First-principles data

According to r2SCAN, As₄CoPd in #10 has a theoretical bandgap energy of 0.00 eV.

According to r2SCAN+rVV10, S₅SbSe in #1 has a theoretical bandgap energy of 1.78 eV.

According to r2SCANh, FeIrO4 in I41md has a theoretical bandgap energy of 0.70 eV.

According to r2SCANh, calcite-type InBO3 in R-3c has a theoretical bandgap energy of 4.57 eV. As measured, it has a band gap of 5.3 eV (calcite type, powder).